1. gaseous MoCl5 in the saturated vapor over solid Mo2Cl10, molecular crystal, space group P21/c, 4 formula units per primitive cell: rev-vdW-DF2 (remark: this method missed its lab check on differences between like compounds; melting and decomposition are ignored; the crystal's vibrations may need more k-points; the crystal's electronic state is unsure; this functional's sublimation energies depend on the pseudopotentials) y_i at T_sat(1 Torr) 1
2. gaseous Mn2(C4H14NSi2)4 in the saturated vapor over solid Mn2(C4H14NSi2)4 (C4H14NSi2 has SMILES C[SiH](C)[N-][SiH](C)C), molecular crystal, space group P-1, 1 formula unit per primitive cell: r2SCAN-D4//rev-vdW-DF2 (remark: the same calculation in rev-vdW-DF2 missed its lab check on differences between like compounds; melting and decomposition are ignored; this method overstates metal-organics' vapor pressures, on average over tenfold; the crystal's bond lengths may be wrong, to judge by measurements; a very soft mode may overstate the entropy and pressure) y_i at T_sat(1 Torr) 0.99
3. gaseous Hf2(thd)2(OiPr)6 in the saturated vapor over solid Hf2(thd)2(OiPr)6, molecular crystal, space group P-1, 1 formula unit per primitive cell, an ordered model of a disordered crystal: PBE0-D4//rev-vdW-DF2 (remark: the same calculation in rev-vdW-DF2 missed its lab check on differences between like compounds; melting and decomposition are ignored; this method overstates metal-organics' vapor pressures, on average over tenfold; a very soft mode may overstate the entropy and pressure) y_i at T_sat(1 Torr) 0.92
4. gaseous InAsC12H28 in the saturated vapor over solid In2(C8H18As)2(Et)4 (C8H18As has SMILES CC(C)(C)[As-]C(C)(C)C), molecular crystal, space group P2/c, 2 formula units per primitive cell: r2SCAN+rVV10//rev-vdW-DF2 (remark: the same calculation in rev-vdW-DF2 missed its lab check on differences between like compounds; melting and decomposition are ignored) y_i at T_sat(1 Torr) 0.026